Calculated properties

crystal; system; method; remark; average effective coordination number of Ti; mean distance from Ti to its bonded neighbours [Å]; average Bader charge of Ti [e]; mean change of the bond vectors well away from the dopants [Å]
isolated slab with 6 metal-atom layers built from bulk P21/c ZrO2 in the (-111) orientation; bare, doped with 1 Ti for Zr per 44 Å² cell, dopants in the middle layers; r2SCAN+rVV10; not checked against measurements; 5.4; 1.995; 2.33; 0.01
isolated slab with 6 metal-atom layers built from bulk P21/c HfO2 in the (-111) orientation; bare, doped with 1 Ti for Hf per 44 Å² cell, dopants in the outermost cation layer; r2SCAN+rVV10; not checked against measurements; 3.1; 1.834; 2.26; 0.00